First-principles data

Ir5Pd5Ta2 (P2/m, #10), SL with (m, n) = (1, 1); PBEsol; average volume per atom 14.6 A^3/atom
Co5W (Cmmm, #65); PBEsol; average volume per atom 10.9 A^3/atom
ThPbS3 (P21/m); HSE06; average volume per atom 25.6 A^3/atom
Rh2Ca2SiGeN2 (P21/m, #11), SL with (m, n) = (2, 2); PET-OMat-S (machine-learned potential); average volume per atom 16.4 A^3/atom